Computed values

ScAl7N8 (Cm), Au on Sc's site, an ordered alloy | HSE06 | nearest-neighbour Au–N distance, charge state -1 2.09 Å | distance of the Au atom from the lattice site, charge -1 0.32 Å | nearest-neighbour Au–N distance, charge state -2 2.15 Å | distance of the Au atom from the lattice site, charge -2 0.34 Å
amorphous In-Zn oxide (In:Zn = 2:1), O atom (of a hydroxyl; neighbours In at 2.19 Å (which has 5 O), In at 2.28 Å (6 O), In at 2.32 Å (5 O); H at 0.978 Å; 0.98 Å from the defect) at interstitial H (charge -1; as a hydroxyl; nearest metals In at 2.4 Å, In at 2.7 Å, In at 2.7 Å, In at 3.3 Å and In at 3.4 Å) | LAK on r²SCAN geometries (remark: such values missed their lab check; a learned potential made the glass; it may ionize in a larger cell; metals trap two of the electrons, and in HSE06 such forms are almost never as stable as charge +1) | C_Q (e²qQ/h) of ¹⁷O -5.94 MHz | quadrupolar asymmetry parameter η_Q 0.46
Cu (Fm-3m), randomly placed Ag atoms on Cu sites, 5.8 per 100 lattice sites, atoms at rest, averaged over directions | LDA + Kubo-Greenwood on PBEsol geometries | ρ_0 0.50 micro-ohm cm | concentration-normalised residual resistivity of the defects 0.087 μΩ cm per % of sites
4H-SiC (P6₃mc), Fe_Si defect, 4H polytype, hexagonal (h) Si site, charge +2, 2 unpaired electrons | r²SCAN | smallest eigenvalue of the on-site force-constant matrix of Fe 21.8 eV/Å² | on-site force constant of Fe along the intermediate principal axis 21.9 eV/Å² | on-site force constant of Fe along the stiffest direction 21.9 eV/Å²
clean InN(0001)-2×2 with In adatoms, reaction SiH2Cl2(g) → SiH2Cl* + Cl* (dissociative adsorption; SiH2Cl goes to the In adatom and Cl to the In rest atom) at an adatom and the nearest rest atom (bare In and bare In), 1.30 nm² cell | rev-vdW-DF2//r²SCAN+rVV10 (remark: not checked against measurements; its electronic state is in doubt; the path was followed in a higher electronic state) | E_rxn (product vs. separated reactants) -1.58 eV
oxygen vacancy with 2 incorporated hydrogen atoms near the interface of amorphous HfO₂ on amorphous SiO₂, 5.5 Å into the amorphous SiO2 from interface 1 | HISS (remark: one site in one model; the passivant doesn't stay bonded at the defect; its depth differs with its charge; not checked against measurements) | ΔE_pass relative to H₂ molecules, E_F at mid-gap of a-HfO₂ (negative = exothermic) -0.13 eV
(2×1)-reconstructed Si(100) surface with each dimer atom capped by one H, Sb atom (in C4H10O2Sb; bonded to 2 O, and to Si of the surface) of the adsorbed product of the step Si-H* + Sb(OEt)3 → Si-Sb(OEt)2* + EtOH, coverage 0.85 per nm² | r²SCAN on r²SCAN+rVV10 geometries (remark: the product may have lower forms) | Q_Bader of Sb (ground state) 1.25 e
hydroxylated wurtzite ZnO(0001) with a bridging OH density of 5.6 × 10¹⁴ cm⁻², surface Zn atom (bonded to 4 O; 1.2 Å below the adsorbate-free surface's top heavy atom; one of 2 alike) beside intact adsorbed ClF3, coverage 0.92 per nm² | PBEsol ΔSCF on r²SCAN+rVV10 geometries (remark: its lab check passed, but had no case like this; the slab has an unscreened polarization field; partly dissociated, with a bond stretched by over 18%; the slab's own field lowers the top's lines by roughly 0.2 eV against the substrate's; at best metastable, as a reacted form is lower; a bond of the surface opens) | Zn 2p3/2 core-level shift with respect to the substrate line 0.53 eV